Calculated properties

monoclinic BiI4Li (space group #10) by r²SCAN+D4 => min. optical phonon freq. (Γ point) 41 cm^-1, wavenumber of the highest vibrational mode at the Brillouin zone center with TO–LO splitting 245 cm^-1, smallest principal static dielectric constant 5.34
cubic In2O3 by r²SCANh => magnetic moment 0.0 μ_B/atom
rhombohedral Li2N7Y6 (space group #148) by DFT (r2SCAN) => formation energy -1.5 eV per atom
trigonal K3O14V5 (space group #157) by r²SCAN+rVV10 => bulk modulus K 49 GPa
orthorhombic BiPSn4Te4 (space group #62), (100) slab by DFT (r2SCAN) => valence band maximum below the vacuum level 4.3 eV
monoclinic Fe3Ge2O8 (space group #12), temperature: 300 by r²SCAN+U => relative weight of four-phonon processes in the scattering of heat-conducting phonons at 300 K (r2SCAN+U Boltzmann transport) 10.0 %, thermal-conductivity-weighted median phonon mean free path Λ50 at 300 K (Boltzmann transport, r2SCAN with Hubbard U) 15.8 nm
CuAu-ordered AlCuSe2, temperature: 300, grain: 20 by r²SCAN+rVV10 => lattice thermal conductivity κL in the c direction at 300 K from the phonon BTE with the r2SCAN functional 6.89 W m⁻¹ K⁻¹
Mo4SiSe8 (space group F-43m) by r²SCAN+rVV10 => formation energy -0.6 eV per atom
Cs6ZnTl6Ge6 (space group R-3m) by hybrid DFT (HSE06) => calculated band gap Eg 0.8 eV
Hf3Ni3Sb4 (space group I-43d), temperature: 300, bands: hse06, carriers: electrons, doping: 19 by strained cells' stresses (r²SCAN) => input longitudinal modulus for the AMSET calculation 230 GPa
orthorhombic HLa2O2P (space group #63), gap: HSE06 by r²SCAN+D4 with the gap of HSE06, with independent particles => thickness for OD 3 at 193 nm 87 nm, Re(ñ) of the film at 193 nm 2.61, film k at 193 nm 1.18
rhombohedral Ga3O8RhZn2 (space group #166) by DFT (r2SCAN) => shear elastic modulus 82 GPa, Young's modulus E 216 GPa
orthorhombic GeOs2Si2 (space group #60), temperature: 300 by DFT (r2SCAN) => maximum directional lattice thermal conductivity at 300 K from the Boltzmann transport equation with r2SCAN 6.30 W m⁻¹ K⁻¹, average lattice thermal conductivity κL at 300 K without isotope scattering (Boltzmann transport equation, r2SCAN) 5.23 W m⁻¹ K⁻¹, four-phonon scattering fraction for heat-carrying modes at 300 K from the Boltzmann transport equation with r2SCAN 5.0 %, cutoff MFP giving half of the total lattice thermal conductivity at 300 K by the BTE with the r2SCAN meta-GGA 80.2 nm, κL along a at 300 K (BTE, r2SCAN) 4.15 W m⁻¹ K⁻¹, b-axis lattice thermal conductivity at 300 K from the Boltzmann transport equation with r2SCAN 5.03 W m⁻¹ K⁻¹
trigonal Se6Si2SnZr (space group #163) by hybrid DFT (HSE06) => calculated band gap Eg 1.5 eV
tetragonal Bi8Co9CuSn2Zr10 (space group #81), temperature: 900, bands: hse06, carriers: electrons, doping: 19 by AMSET without the carriers' screening of phonons (r²SCAN's bands fitted to HSE06's, with spin-orbit coupling) => electron mobility at 900 K (AMSET) 10 cm2/V·s, AMSET-calculated n-type mobility at 900 K along the axis with the second-highest mobility 6 cm2/V·s, fraction of electron scattering due to polar phonons in the pure crystal at 900 K 97 %, polar optical phonon scattering rate of electrons in the pure crystal at 900 K 105.7 per ps, electron drift mobility μ computed using AMSET at a carrier density of 10¹⁹ cm⁻³ and 900 K 9 cm2/V·s, electrical conductivity at an electron concentration of 10¹⁹ cm⁻³ and 900 K (AMSET) 14 S/cm
MgNiO2 (space group P4/nmm), (110) surface by r²SCAN+U => surface energy 1.1 J/m²